First-principles data

formula  space group  system  functional  remark  ionization potential [eV]
Mo2SSeTe2  -  2D form  HSE06+SOC  doubtful  5.4
KPbF2Br(100) surface  Cmcm, No. 63  8.9 Å thick  r²SCAN  -  6.5
ordered AgCl0.5Br0.5(110) surface  I-42d, No. 122  6.4 Å thick  MS2  -  6.4
RbBiF6  R-3  (11-20) surface, 15.7 Å film  LDA  -  10.0
MgCN2(11-20) surface  P6_3/mmc, No. 194  6.5 Å thick  r²SCAN  -  5.7
ordered AlP0.8As0.2(010) surface  Cm, No. 8  3.9 Å thick  r2SCAN+D4  -  6.2
ZnB2C8N8  -  neutral C vacancy defect (site 1 of 2) in a sheet, simulation box of 19 atoms  r²SCAN  doubtful  9.5
HgZn4S3Se2  Imm2  (010) surface, 7.9 Å film  GGA-PBEsol  -  5.7
WTiO4(100) surface  P2_12_12, No. 18  9.3 Å thick  HISS  doubtful: this k-mesh is coarse for a metal  6.6
LaO2  C2/m  (010) surface, 8.2 Å film  LDA  -  3.8
KLi2AsBr6(10-10) surface  R-3, No. 148  7.7 Å thick  r²SCAN  -  6.6
SrCaGe(100) surface  P4/nmm, No. 129  12.2 Å thick  r²SCAN  -  2.9
SbSeO  -  S substituting for Sb in a sheet, 1 in 10  HSE  doubtful: the cell isn't fully relaxed  5.9
CuF3  -  neutral F vacancy defect in a sheet, simulation box of 32 atoms  r²SCAN  doubtful  9.1
MgZn4S3Te2(11-20) surface  R3m, No. 160  8.0 Å thick  SCAN  -  5.9
Rb2PdBr4Cl2(101) surface  I4/mmm, No. 139  5.9 Å thick  r²SCAN  -  6.5